Q: What does r2SCAN meta-GGA give for Cu substituting for Al at the RuAl(110)/N-terminated TiN(111) coincidence interface (one solute atom per 1.64 nm², with TiN strained 1.7% and -1.2% to fit a 13:21 surface-cell match at 11.3° rotation) (remark: this method missed its lab check; an idealized interface, with no sites tried inside the TiN; the host has moments that may be an artifact; may not be fully relaxed)?
A: The Rice-Wang change in work of separation per solute atom, solute on the RuAl fracture surface (negative if embrittling) is 0.00 eV and the W$_{sep}$(segregated) − W$_{sep}$(clean) per unit area, solute on the RuAl fracture surface is 0.00 J/m^2.

Task: estimate the r2SCAN meta-GGA result for Mg substituting for Sc at the Σ11 (113)[1-10] symmetric tilt grain boundary in L12 Al3Sc (one solute atom per 1.11 nm²) (remark: not checked against measurements).
Answer: Rice-Wang change in work of separation per solute atom, solute at its most stable site on either fracture surface (negative if embrittling) -0.56 eV, segregation-induced change in ideal work of fracture per unit area, solute at its most stable site on either fracture surface -0.08 J/m^2 and fracture-surface segregation energy, lowest over the sites of both surfaces, relative to substitutional solute in bulk Al$_{3}$Sc (negative = attractive) -1.24 eV